First-principles data

Compound, System, Theory, Pull-back force on AlF2 at 9.11 fs [eV/Å], Pull-back force on AlF2 at 19.09 fs [eV/Å], Pull-back force on AlF2 at 30.23 fs [eV/Å], Pull-back force on AlF2 at 43.05 fs [eV/Å], Pull-back force on AlF2 at 57.64 fs [eV/Å], Pull-back force on AlF2 at 76.83 fs [eV/Å]
"fluorinated α-Al2O3(0001), with 15.3 bridging F per nm², then modified (O replaced by 2 F: 1.5 per nm²)", "recoil ejection of AlF2 from the surface, kick along the outward normal to the group AlF2 as a whole, which has 3 Al-F bonds to the surface and whose Al lies 1.10 Å below the highest atom, 1.37 nm² cell at 0 K, one trajectory after a recoil of 11.42 eV", r2SCAN molecular dynamics, 4.26, 4.33, 3.48, 2.63, 1.90, 1.12